First-principles data

CdBiO2Cl (P2_1/m, no. 11); PBE+D3(BJ); energy of formation -1.26 eV/atom
Mo2ReS6 (Cm, no. 8), 2D slab, 1-layer; PET-OMat-S (machine-learned potential) (remark: doubtful: it includes the strain energy of another functional's geometry); energy of formation -0.72 eV/atom
Si4GeC3 (P3m1); PBE; energy of formation 0.05 eV/atom
Al4N3As (Amm2, no. 38); PBEsol; energy of formation -0.87 eV/atom